{"formula": "hexagonal Yb₅Si₃(10-11) surface", "sg": "P6₃/mcm", "case": "9.5 Å film", "xc": "r2SCAN", "remark": "doubtful", "surface energy per unit area [J/m^2]": 0.98}
{"formula": "L10 IrTa(110) surface", "case": "10.1 Å film", "xc": "r2SCAN+SOC", "surface energy per unit area [J/m^2]": 3.19}
{"formula": "rhombohedral Ni₄Co(10-11) surface", "sg": "R-3m", "case": "4.2 Å film", "xc": "PBEsol", "surface energy per unit area [J/m^2]": 2.74}
{"formula": "tetragonal AlCu₂Ni(100) surface", "sg": "I-4m2", "case": "3.6 Å film", "xc": "r2SCAN", "surface energy per unit area [J/m^2]": 1.90}